When unstrained PdMn (P4/mmm) is measured, the ordered moment is 4.4 μB (for Mn, neutron diffraction). Within HSE06 hybrid DFT, B2 PdMn (space group Pm-3m, cubic) (+1.2% biaxial strain in the (001) plane) (remark: not the ground state) is found to have a DOS near E_F (about ±0.2 eV) of 0.311 states/eV per atom, a near-E_F spin polarization of -16.77 %, a maximum local spin moment of 4.467 Bohr magnetons and a direction-averaged in-plane stress σ_ip (positive for tension) of -1.397 GPa.
Within TM, Sn₂Cu₃Pd₃ (space group Pmmm, orthorhombic) is found to have a theoretical band gap of 0.00 eV.
Mg₂PbCl₆ (space group P-31m, trigonal) (+2.25% shear strain between [1-100] and [11-20]) was studied in HSE06 hybrid DFT, where its theoretical band gap equals 5.23 eV.
Within r2SCAN+SOC, ScPo (space group P6₃/mmc, hexagonal) is found to have an enthalpy of formation of -0.70 eV per atom.
Within DFT (PBEsol), HfZn3Ga3 (space group R-3m) (-1% biaxial strain in the (0001) plane) is found to have an average volume per atom of 17.2 Å3/atom.
Ir₆WTa (space group P-6m2, hexagonal) was studied in HSE06 hybrid DFT (remark: doubtful: it includes the strain energy of another functional's geometry), where its enthalpy of formation equals -0.65 eV per atom.
Al2WO6 (space group P-31m) was studied in DFT (PBEsol), where its θ_D^el equals 800.6 K.
Cu₅Ag₂Al (space group C2/m, monoclinic) (on the lattice of AlNi2Cu5) was studied in DFT (PBEsol), where its theoretical band gap equals 0.00 eV.
Fe3Co4Pd3 (space group P3m1) was studied in EAM (force field), where its arithmetic mean of the Voigt and Reuss shear moduli equals 49.49 GPa, its VRH Young's modulus equals 134.0 GPa, its elastic stiffness coefficient c11 equals 232.1 GPa, its elastic stiffness coefficient c12 equals 142.6 GPa, its elastic stiffness coefficient c13 equals 97.76 GPa and its elastic stiffness coefficient c33 equals 238.5 GPa.
Within r2SCAN meta-GGA, Hf3Ir4Si4 (space group Immm) is found to have an average volume per atom of 15.6 Å3/atom.
CaNa₂Br₄ (space group I4/mmm, tetragonal) was studied in r2SCAN meta-GGA, where its average volume per atom equals 34.4 Å3/atom.
Within rMS-RPBEl, NiCoCeAs₂ (space group P4/nmm, tetragonal) (-3.6% uniaxial strain along [110]) is found to have a DOS near E_F (about ±0.2 eV) of 0.654 states/eV per atom.
Within B3PW91, LaBi3Mo4N12 (space group C2) is found to have a theoretical band gap of 2.23 eV.
Mg₃Cd₅S₇Te (space group Cm, monoclinic) was studied in PET-OMat-S (machine-learned potential), where its arithmetic mean of the Voigt and Reuss shear moduli equals 17.09 GPa, its VRH Young's modulus equals 46.03 GPa, its Poisson's ratio ν_H in the Hill approximation equals 0.347, its v_L (polycrystal) equals 4.309 km/s, its speed of sound (shear waves, polycrystal) equals 2.087 km/s and its θ_D^el equals 235.4 K.
ZnSnPb₂S₄ (space group Pm, monoclinic) (at 4 GPa) was studied in HSE06 hybrid DFT, where its theoretical band gap equals 1.32 eV.
SnIn₂Pt₄Ca (space group R-3m, rhombohedral) was studied in DFT (PBEsol), where its ρ equals 13.28 g cm⁻³, its average nearest-neighbor distance equals 2.744 angstrom, its cell parameter a equals 4.691 angstrom, its c-axis length equals 23.01 angstrom and its first-shell ⟨d⟩ at the Pt site equals 3.008 angstrom.